According to r2SCAN+D3(BJ)-ATM, a Se-on-O substitution (Se_O) (next to 1 Al) in Ca₃Al₂O₆ [I4/mmm] (1/30 substitution) has a substitution energy of 4.47 eV.